DFT results

Sc6TeSe (Amm2) | LAK | near-Fermi-level density of states (DOS, window half-width ≈ 0.4 eV) 0.909 states/eV per atom
Y₂Cr₂C₃ (C2/m), B on the C site (3-fold site), substitution level 1/12 | r2SCAN | near-Fermi-level density of states (DOS, window half-width ≈ 0.4 eV) 0.577 states/eV per atom
HMnCl3, Cu substituting for Mn in a sheet, 1 in 6 | r2SCAN+rVV10 (remark: not the ground state; doubtful: the cell isn't fully relaxed) | computed largest energy gap near the Fermi level 2.620 eV | computed ε(lowest unoccupied) − ε(highest occupied) 0.186 eV
Rb₃InI₄ (Cmmm) | PBEsol | computed largest energy gap near the Fermi level 2.816 eV | computed ε(lowest unoccupied) − ε(highest occupied) 2.816 eV
Ti₅RuFe₄ (P4/mmm), Hf on the Ti site (site 1 of 3), substitution level 1/20 | MS-B86bl (remark: doubtful: it includes the strain energy of another functional's geometry) | energy of substitution 0.33 eV
Ba₂La₆Te₅S₃ (Imm2) | PBEsol | formation energy -1.74 eV per atom
CoIn (P6/mmm), (10-10) surface, 10.4 Å film | r2SCAN+rVV10 (remark: doubtful: it includes the strain energy of another functional's geometry) | surface energy σ 1.51 J/m²
MgPbSSe(112̄0) surface (P6̄m2), 6.0 Å thick layer | HSE06 | average nearest-neighbor distance 2.624 Å | z_max − z_min of the slab's atomic positions 4.245 Å | minimum nearest-neighbour distance 2.419 Å
In4GaN5 (Imm2), (100) surface, 6.9 Å film | r2SCAN+SOC | ionization potential (IP) 5.41 eV
Mn₂Fe₄Ni(0001) surface (R3̄m), 13.9 Å thick layer | r2SCAN (remark: doubtful) | WF 5.12 eV
Ga4BNP4 (Cm), (010) surface, 5.4 Å film | HSE06 | average nearest-neighbor distance 2.011 Å | z_max − z_min of the slab's atomic positions 4.338 Å | minimum nearest-neighbour distance 1.419 Å
YCoSb2 (P4/nmm), (100) surface, 8.5 Å film | v2-sregTM | near-Fermi-level density of states (DOS, window half-width ≈ 0.2 eV) 0.522 states/eV per atom | spin polarization P close to the Fermi level 7.93 % | largest local spin magnetic moment μ_spin 1.050 Bohr magnetons
Sr₂CoPtO₆, (100)-oriented film, around 8 Å in thickness | r2SCAN | computed bandgap energy 0.00 eV
Cs₂SnCl₂At₂(100) surface (I4/mmm), 13.9 Å thick layer | HSEsol | computed E_g (direct) 2.377 eV
Zr₄TiN₅ (R3̄m) | PET-OMat-S (machine-learned potential) | formation energy -1.78 eV per atom
PtPd₄Ag₃Au (Imm2) | PET-OMAD-S (machine-learned potential) | ΔH_mix relative to PtPd₄Ag₄ (I4/mmm) and PtPd₄Au₄ (I4/mmm) -4.162 meV atom⁻¹